First-principles data

Sr4Pt2Cd6Al5Ga3 [Fmm2, #42]; DFT-PBEsol; computed E_g: 0.00 eV
(1 0 0) Ga2Al3Sb5 surface [I-4m2, #119], d_slab = 8.7 Å; BEEF-vdW; VBM depth below vacuum: 4.96 eV
W2SeTe3 [Cm, #8], atomically thin sheet, 4-layer; HSEsol (remark: doubtful); electron affinity: 3.46 eV
corundum-type Ga2O3, substitutional Zn on the Ga site, 1 in every 16 substituted; DFT-PBEsol; ΔE_sub: 3.05 eV
(1 1 0) Rb2NaRuF6 surface [Fm-3m, #225], d_slab = 6.0 Å; DFT (r2SCAN); highest spin moment of any atom: 0.689 μB
ZrTeS4, sheet; hybrid DFT (HSE06); electron affinity: 4.67 eV
TaVGe [Pnma], (010) surface, 3.4 Å film; hybrid DFT (HSE06); E_vac − E_F: 3.98 eV
BaPt2As2 [I4/mmm, #139], neutral Pt-site vacancy (4-fold site), supercell of 30 atoms; vdW-DF3-opt2; average DOS within approximately ±0.4 eV of the Fermi level: 0.366 states/eV per atom